PBEsol run on PbSn3O4, sheet finished: formation energy = -1.19 eV per atom
PBE run on Ta2YLaO8 in No. 3 finished: formation energy = -3.26 eV per atom
PBE run on Zr2O3S in No. 25 finished: formation energy = -2.82 eV per atom
LDA run on CuGeAlAs2 in No. 47 finished: formation energy = 0.23 eV per atom